{"compound": "amorphous Al2O3 with 7.2 OH/nm²", "system": "reaction O-H* + GaMe3 → O-GaMe2* + CH4 (GaMe3 = trimethylgallium), surface cell area 1.11 nm²", "method": "r2SCAN+rVV10", "remark": "this method missed its lab check on barriers; includes a surface proton's move; one patch of a glass that a learned potential made; the slab has a lower form", "ΔE‡ (from the adsorbed state) [eV]": 0.45}
{"compound": "Si(001)-(2×1):H at an in-plane strain of −3.0%", "system": "reaction SiH4(g) + H* → SiH3* + H2(g) (exchange with a surface group; the molecule's Si atom gives one of its own H atoms to the leaving group, and takes the surface's) at a surface Si atom, 2.22 nm² supercell", "method": "ωB97M-V//r2SCAN+rVV10 with a CCSD(T) cluster correction", "remark": "not checked against measurements", "transition-state energy relative to the adsorbed state [eV]": 2.55, "transition state energy with respect to the isolated reactants [eV]": 2.37, "activation energy of the reverse reaction starting from the adsorbed products [eV]": 2.56, "overall energy barrier including desorption (largest rise from any state to a later one) [eV]": 2.55}